First-principles data

r2SCAN on HSE06 geometries predicts that interstitial Pt in wurtzite GaN [P63mc] (charge +3, spin 1/2, about C1 symmetry, nucleus: Pt with 6 N at 2.05 to 2.40 Å and 4 Ga at 2.40 to 2.71 Å, part of the defect and with the most spin) (remark: transition-metal guests' couplings missed their lab check; this charge is never the stable one; much of the isotropic part may be the PAW potential's error; the orbital term is left out, and may be large; in a test radical the isotropic part was over 25% off the all-electron value) has an isotropic hyperfine interaction a_iso with platinum-195 of 415 MHz.
hybrid DFT (HSE06) gives the Bi_Si–Pt_Si complex in diamond cubic silicon (charge 0, spin 1/2, about Cs symmetry, nucleus: Pt with 3 Si at 2.31 to 2.33 Å and 1 Bi at 2.65 Å, part of the defect and with the most spin) (remark: transition-metal guests' couplings missed their lab check; the ground state is unsure; much of the isotropic part may be the PAW potential's error; the orbital term is left out, and may be large) an isotropic hyperfine interaction a_iso with platinum-195 of 1958 MHz.